DFT results

Ti4MnN2 [Cmcm] | r2SCAN meta-GGA | maximum ρλ over the transport axes: 126 ×10⁻¹⁶ Ω m²